First-principles data

Calculations on MgPbSn2Te4 (No. 10) (biaxially strained by +1.5% in the (001) plane) with SCAN yield a strain energy Es of 2.789 meV atom⁻¹ and a ⟨σ∥⟩ (tension positive) of 0.960 GPa.

With PBEsol, we obtain for orthorhombic SrZrO3 (No. 62) (biaxially strained by +1% in the (001) plane) a strain energy Es of 2.314 meV atom⁻¹ and a ⟨σ∥⟩ (tension positive) of 2.689 GPa.

Calculations on monoclinic AlNbO4 (biaxially strained by +2% in the (001) plane) with PBEsol yield a strain energy Es of 10.75 meV atom⁻¹ and a ⟨σ∥⟩ (tension positive) of 7.056 GPa.

Calculations on Ca3As2P (No. 189) (+1.5% uniaxial deformation along [0001], cell otherwise fixed) with SevenNet-0 (machine-learned potential) yield a strain energy Es of 1.294 meV atom⁻¹ and a σ (uniaxial, tension positive) of 1.044 GPa.

With LDA+SOC, we obtain for 3R-MoS2 (R3m) (+2% uniaxial strain along [1-100], other dimensions held) a strain energy Es of 4.948 meV atom⁻¹ and a σ (uniaxial, tension positive) of 4.596 GPa.

With PBEsol, we obtain for HfNb2N (No. 129) (biaxially strained by +2% in the (001) plane) a strain energy Es of 10.82 meV atom⁻¹ and a ⟨σ∥⟩ (tension positive) of 5.759 GPa.

Calculations on chalcopyrite MgSiAs2 (ε_biax = +3% in the (001) plane, all other strains zero) with PBEsol yield a strain energy Es of 17.70 meV atom⁻¹ and a ⟨σ∥⟩ (tension positive) of 3.808 GPa.

Calculations on B2NP (No. 156) (biaxially strained by -1.5% in the (11-20) plane) with MACE-MPA-0 (machine-learned potential) yield a strain energy Es of 5.082 meV atom⁻¹ and a ⟨σ∥⟩ (tension positive) of -5.961 GPa.

Calculations on Cu5Ga (No. 65) (biaxially strained by +2% in the (001) plane) with r2SCAN+D3(BJ)-ATM (remark: doubtful) yield a strain energy Es of 4.124 meV atom⁻¹.

Calculations on A15 V3Pt (biaxially strained by +1.6% in the (001) plane) with MEAM (force field) yield a strain energy Es of 6.710 meV atom⁻¹ and a ⟨σ∥⟩ (tension positive) of 4.677 GPa.

Calculations on Ag2Ga2SSe3 (No. 5) (biaxially strained by +1.6% in the (001) plane) with N12 yield a strain energy Es of 2.706 meV atom⁻¹ and a ⟨σ∥⟩ (tension positive) of 1.259 GPa.

Calculations on Al4PAs2Sb (R3m) (+1% uniaxial strain along [0001]) with SOGGA yield a strain energy Es of 0.840 meV atom⁻¹ and a σ (uniaxial, tension positive) of 1.180 GPa.

With AM05, we obtain for B1 SrSe (ε_biax = -3.6% in the (001) plane, all other strains zero) a strain energy Es of 31.71 meV atom⁻¹ and a ⟨σ∥⟩ (tension positive) of -5.264 GPa.

Calculations on hafnon (HfSiO4) (biaxially strained by -3% in the (001) plane) with PBEsol yield a strain energy Es of 26.61 meV atom⁻¹ and a ⟨σ∥⟩ (tension positive) of -13.83 GPa.

Calculations on B3As2Sb (No. 119) (biaxially strained by +1% in the (001) plane) with OFR2 yield a strain energy Es of 2.358 meV atom⁻¹ and a ⟨σ∥⟩ (tension positive) of 2.540 GPa.

Calculations on CaC2-type BaO2 (uniaxial strain ∥ [110]: +0.75%) with CHGNet 0.3.0 (machine-learned potential) yield a strain energy Es of 0.300 meV atom⁻¹ and a σ (uniaxial, tension positive) of 0.692 GPa.

Calculations on LiY2AuO2Te2 (No. 115) (uniaxial strain ∥ [100]: +0.8%) with PBEsol yield a strain energy Es of 0.436 meV atom⁻¹ and a σ (uniaxial, tension positive) of 0.908 GPa.

With r2SCAN+D3(BJ), we obtain for H3SBr (No. 160) (uniaxial strain ∥ [1-100]: -1.5%) (remark: doubtful: it relaxed to a cell whose proportions differ from the given one's by over 8%) a strain energy Es of 0.252 meV atom⁻¹ and a σ (uniaxial, tension positive) of -0.353 GPa.

With PET-MAD-S 1.6 (machine-learned potential), we obtain for MoPt (Pmma) (-0.5% uniaxial strain along [001]) a strain energy Es of 0.472 meV atom⁻¹ and a σ (uniaxial, tension positive) of -2.007 GPa.

With SCAN+rVV10, we obtain for cinnabar (HgS) (uniaxial strain ∥ [0001]: +0.75%) a strain energy Es of 0.166 meV atom⁻¹ and a σ (uniaxial, tension positive) of 0.309 GPa.

With r2SCAN, we obtain for brookite (TiO2) (+4.5% shear, axes [100] and [001]) a strain energy Es of 7.371 meV atom⁻¹ and a shear stress σs of 4.903 GPa.

With EAM (force field), we obtain for TiPd7 (No. 225) (ε_biax = +3% in the (001) plane, all other strains zero) a strain energy Es of 26.35 meV atom⁻¹ and a ⟨σ∥⟩ (tension positive) of 8.526 GPa.

With PET-OMat-S (machine-learned potential), we obtain for TiTaNi2Al4 (No. 25) (uniaxial strain ∥ [001]: -3%) a strain energy Es of 6.064 meV atom⁻¹ and a σ (uniaxial, tension positive) of -4.337 GPa.

With PBEsol, we obtain for Na2PbHgCl6 (R3) (+0.75% uniaxial strain along [1-100]) a strain energy Es of 0.087 meV atom⁻¹ and a σ (uniaxial, tension positive) of 0.139 GPa.